Computed values

type-A NiSi2/Si interface with 1/3 ML of P in plane 0 and a doping concentration of 3 × 10²⁰ cm⁻³ by PBEsol interface lineup with HSE06 bulk band edges including spin-orbit coupling -> electron barrier Φ_e 0.411 eV
La/InP(110) interface with an interlayer of 3 atomic layers of ZnSe by LDA -> electron barrier Φ_e 0.559 eV, interface separation work (W_sep) 1.06 J m-2
Y3Si5/Si junction with La-first stacking and a doping level of 2.5 × 10²⁰/cm³ by PBEsol interface lineup with HSE06 bulk band edges including spin-orbit coupling -> electron barrier Φ_e 0.521 eV
Pt/GaP(110) interface with an interlayer of 2 atomic layers of MgS by r2SCAN -> electron barrier Φ_e 1.87 eV
Ca on 2-plane ZnS on Si(110) by LDA -> electron barrier Φ_e 0.634 eV, common logarithm of the midgap density of states (DOS) 13.50 per eV and cm², interface separation work (W_sep) 1.19 J m-2
La/Si(3 ML)/GaP(110) by PBE -> electron barrier Φ_e 1.43 eV, common logarithm of the midgap density of states (DOS) 13.44 per eV and cm², interface separation work (W_sep) 2.53 J m-2, index of interface behavior S 0.096
Pt/GaAs(110) interface with an interlayer of 3 atomic layers of BeTe by PBE -> electron barrier Φ_e 1.21 eV, common logarithm of the midgap density of states (DOS) 13.11 per eV and cm²
B-type CoSi2/Si (Ni first, doping 1.5 × 10²⁰ cm⁻³) by PBE -> electron barrier Φ_e 0.509 eV, interface separation work (W_sep) 2.36 J m-2, Fermi-level depth (in the slab's own bands) 0.00 eV, log₁₀ of the contact resistivity for n-type doping -8.22 Ω cm², log10 of ρ_c for the p-type contact -8.84 Ω cm²
Ca on 3-plane MgS on Si(110) by r2SCAN -> electron barrier Φ_e 0.744 eV
La on 3-plane MgS on Si(110) by PBE -> electron barrier Φ_e 0.889 eV, common logarithm of the midgap density of states (DOS) 12.88 per eV and cm², interface separation work (W_sep) 1.31 J m-2
Zn–Si(110) contact with 3 ML of ZnS inserted at the interface by LDA -> electron barrier Φ_e 0.715 eV, interface separation work (W_sep) 1.57 J m-2
Ti–Si(110) contact with 3 ML of AlP inserted at the interface by r2SCAN -> electron barrier Φ_e 1.24 eV